DFT results

Formula & System & Theory & Remark & Solute segregation energy from its most stable site in bulk Ir to the most favourable segregation site (negative for exothermic segregation) [eV] \\
\hline
Cu at the Σ9 (114)[1-10] symmetric tilt grain boundary in fcc Ir & with 0.8 solute atoms per square nanometre & r²SCAN & this method missed its lab check; a lower structure may exist & -0.46 \\